First-principles data

When LaAuS2O in P21 is calculated with r²SCAN (remark: doubtful: the cell and its end members may not have kept one structure), the mixing energy relative to LaAuO$_{3}$ and LaAuS$_{3}$ in the P21/m structure is 54.91 meV per atom.